Simulation summary

Compound & Symmetry & Case & Method & Remark & Fermi velocity averaged over the Fermi surface [×10⁵ m/s] \\
\hline
La2Rh2Cd & P4/mbm & r2SCAN structure & DFT (r2SCAN) & - & 3.48 \\
L12 NbZn$_{3}$ & Pm-3m & structure optimized with r2SCAN & DFT (r2SCAN) & - & 6.50 \\
orthorhombic Au3 Zn1 & Cmce & r²SCAN geometry, cell setting with c < b < a & r2SCAN + spin-orbit coupling & - & 8.86 \\
cubic Ag1 Te3 & Im-3m & structure optimized with r2SCAN & DFT (r2SCAN) & without dispersion, so weakly bound layers or chains may lie too far apart; the lattice has imaginary phonons at 295 K in one or more functionals & 10.8 \\
cubic Li3 Tl1 & Fm-3m & structure optimized with r2SCAN & hybrid DFT (HSE06) & - & 10.3 \\
B1 ScS & - & structure optimized with r2SCAN & hybrid DFT (HSE06) & - & 9.33 \\
hexagonal Be5 Sc1 & P6/mmm & structure optimized with r2SCAN & hybrid DFT (HSE06) & - & 8.17 \\
Ca3Hg2 & P4/mbm & r2SCAN structure & DFT (r2SCAN) & - & 5.49 \\
B2 NiBe & - & structure optimized with r2SCAN & DFT (r2SCAN) & the lattice has imaginary phonons at 295 K in one or more functionals & 6.61 \\
LaRhIn2 & Cmcm & r2SCAN structure, axes a < c < b & LAK & - & 5.80 \\
orthorhombic Ba & Cmcm & r²SCAN meta-GGA geometry, axes labelled b, c, a from longest to shortest & LAK & the structure isn't fully relaxed; the lattice has imaginary phonons at 295 K in one or more functionals & 3.11 \\
hexagonal Os1 P1 Ti1 & P-62m & structure optimized with r2SCAN & LAK & - & 2.53 \\
rhombohedral Rh3 Te8 & R-3 & structure optimized with r2SCAN & r2SCAN + spin-orbit coupling & without dispersion, so weakly bound layers or chains may lie too far apart & 4.31 \\
π-phase Mg$_{3}$FeAl$_{9}$Si$_{5}$ & - & structure optimized with r2SCAN & DFT (PBEsol) & - & 5.40 \\
β-MoB & Cmcm & r²SCAN geometry, c < a < b setting & DFT (r2SCAN) & - & 7.00 \\
trigonal Li7 Pb2 & P-3m1 & structure optimized with r2SCAN & LAK & - & 7.44 \\
tetragonal B2 C1 La1 Rh2 & I4/mmm & structure optimized with r2SCAN & DFT (r2SCAN) & - & 5.87 \\
tetragonal Ge2 La1 Ru2 & I4/mmm & structure optimized with r2SCAN & hybrid DFT (HSE06) & - & 6.89 \\
rocksalt ScBi & - & structure optimized with r2SCAN & r2SCAN + spin-orbit coupling & without dispersion, so weakly bound layers or chains may lie too far apart & 6.30 \\
orthorhombic Ag1 Ca1 & Cmcm & r²SCAN meta-GGA geometry, axes labelled b, c, a from longest to shortest & DFT (r2SCAN) & - & 7.06 \\
BaZnGe & P63/mmc & r2SCAN structure & DFT (PBEsol) & - & 4.63 \\
CaIr2Ge2 & I4/mmm & r2SCAN structure & LAK & - & 7.46 \\
orthorhombic Al1 Mg1 Si1 & Pnma & at the r2SCAN equilibrium geometry, lattice constants ordered b < a < c & DFT (PBEsol) & - & 9.30 \\
CsC8 & P6/mmm & r2SCAN structure & DFT (PBEsol) & - & 6.47 \\